| compound | symmetry | case | theory | remark | result |
|---|---|---|---|---|---|
| AsF6Li | R-3, #148 | O_{F} center, in the growth regime where the defect forms most readily | r²SCAN with HSE06 band edges | - | defect formation enthalpy with the Fermi energy at midgap 1.90 eV |
| Ba2MoO5(001) surface | P1, #1 | O-terminated, with Ba, O and Ba beneath, from the bulk band edges | r2SCAN meta-GGA | - | EA 2.43 eV |
| Cu3SbS4 | Pmn21 | interstitial Sb, in the growth that favours it most | r²SCAN with HSE06 band edges | further charges may be stable | charge-state +2 formation energy (E_F at the VB maximum) 1.94 eV; charge-state +1 formation energy (E_F at the VB maximum) 2.34 eV |
| Li4O5W | P-1, #2 | Ta_{W} center | r²SCAN with HSE06 band edges | - | free-to-bound emission linewidth at 300 K (electron capture in charge state 0) 0.77 eV |
| Nb2CS MAX phase | P63/mmc | neutral C vacancy, C-rich | r2SCAN meta-GGA | - | formation energy E_f 0.96 eV |
| CuB2S4O16 | P-1 | (110) surface, ending in O over O, SO (out of SO2), O (out of SO2), O, B, S and 2 O, from the bulk band edges | r2SCAN meta-GGA | - | EA 7.61 eV |
| Ca3Ga2O6 | I4/mmm, #139 | Ca hopping between interstitial positions, ion charge: 2, path: the easiest | r²SCAN on a learned potential's paths | - | migration energy 0.52 eV |
| LaO3Y | Ibca, #73 | La vacancy (V_{La}) diffusion, ion charge: 3, path: the easiest | r²SCAN on a learned potential's paths | - | E_m (hops between the migrating species' own sites only) 1.62 eV |